Calculated properties

Crystal, Symmetry, Case, Theory, Remark, Result
monoclinic MnTe2S6, "C2/m, No. 12", "isolated sheet, 2-layer slab", HSE, -, valence band maximum below the vacuum level 5.88 eV
tetragonal Ga4GeSb2Se, "I-42m, No. 121", "S_{Sb}, site fraction 1/10", HSE, "doubtful: the k-mesh, or the interpolation on it, may be too coarse", computed widest DOS gap near the Fermi level EF 0.605 eV